DFT results

* substrate-free HfO2 film with a thickness of 6 cation layers, cut parallel to the (001) plane of the polar Pca21 crystal, polar axis c, with 1 × (Cl⁻ added on the positive face and H⁺ added on the negative face) per 26 Å² cell: LDA on r2SCAN+rVV10 geometries (remark: not checked against measurements; rough, as the bare film leaves this phase) HCl adsorption energy per pair of charges placed on the faces, relative to the clean slab (negative if exothermic) -1.690 eV
* substrate-free Hf0.5Zr0.5O2 film with a thickness of 2 cation layers, cut parallel to the (001) plane of the polar Pca21 crystal, polar axis c, Hf and Zr in alternate planes, 1×2 cell, with 1 × (O²⁻ added on the positive face and O²⁻ taken off on the negative face) per 53 Å² cell, faces named by its polarization as cut: r2SCAN on r2SCAN+rVV10 geometries (remark: not checked against measurements; the film left that phase as it relaxed, and what it became depends on the search; rough, as the bare film leaves this phase) per-pair energy of adding charges to the surfaces of the bare film (negative means energetically favourable) -1.006 eV
* c-ZrO2 (110) slab in vacuum (Fm-3m, 8 cation layers), with 3 H2O taken up on each face per 36 Å² cell: one-shot HSE06 on r2SCAN+rVV10 orbitals and geometries (remark: the same calculation in r2SCAN+rVV10 missed its lab check; the film left that phase as it relaxed, and what it became depends on the search; rough, as the bare film leaves this phase) reaction energy per H2O taken up by the bare film (negative if exothermic) -1.256 eV